formula & space group & case & functional & result \\
\hline
monoclinic C₄H₃BrN₂ & P2₁/c, monoclinic & at 3 GPa & DD-r²SCANH & calculated smallest direct gap 5.452 eV \\
cubic Cs₂KVBr₆ & Fm3̄m, cubic & spins ferromagnetic & PBEsol+SOC & net moment 0.20 μB/atom \\
PdPt2Al & P4/mmm & - & DFT (PBEsol) & lowest optical phonon at the zone centre (negative if imaginary) 99.23 cm⁻¹ \\
cubic NbV₄Ni & F4̄3m, cubic & - & HISS & density of states within about 0.2 eV of the Fermi level 0.942 states/eV per atom \\